Simulation summary

Cu(111)/bcc Ta(110) CSL heterointerface containing Sn, one solute atom per 0.78 nm², matched at 14:10 surface cells, rotated by 10.2°, Ta strained by 3.1% and -2.7%
functional: DFT-r2SCAN
remark: this method missed its lab check; an idealized interface, with no sites tried inside the Ta; the conductor would break within itself first
Rice-Wang change in the work of separation per solute atom (negative if embrittling) (solute on the Cu fracture surface): -1.00 eV
change in the work of separation per area (solute on the Cu fracture surface): -0.21 J/m²

monoclinic (P21/c) ZrO2 with Tb on 6.25% of the cation sites and compensating vacancies on 1.56% of the O sites, stress-free, one quasi-random Zr30Tb2O63 cell
functional: DFT (LDA)
remark: not checked against measurements
shortest edge of the pseudocubic cell: 5.124 Å
middle edge of the pseudocubic cell: 5.185 Å
longest edge of the pseudocubic cell: 5.272 Å